Calculated properties

cubic Ni2FeO4 (nickel iron oxide) [Fd-3m, cubic] by r2SCAN+U => Ni 3d PDOS at EF (states/eV/Ni atom) 0.37, Fe 3d PDOS at EF (states/eV/Fe atom) 0.18, O 2p PDOS at EF (states/eV/O atom) 0.41
hexagonal Y3PdIn3Si2 (yttrium palladium indium silicide) [P-62m, hexagonal] by r2SCAN => electron occupation of the 5p subshell per indium atom 2.2, In 5p-band center vs. EF (occupied states) -3.58 eV, electron occupation of the 3p subshell per silicon atom 3.0, Si 3p-band center vs. EF (occupied states) -3.11 eV
monoclinic Rb3YNp2S6 (rubidium yttrium neptunium sulfide) [C2/m, monoclinic] by HSE06 => calculated VBM–CBM gap 1.52 eV
orthorhombic Hf4PdC2 (hafnium palladium carbide) [Cmcm, orthorhombic] by r2SCAN => absorptive part of the interband relative permittivity at 0.5 eV 44, absorptive part of the interband relative permittivity at 0.75 eV 40, absorptive part of the interband relative permittivity at 1 eV 31, absorptive part of the interband relative permittivity at 1.25 eV 27, absorptive part of the interband relative permittivity at 1.5 eV 21, absorptive part of the interband relative permittivity at 2 eV 12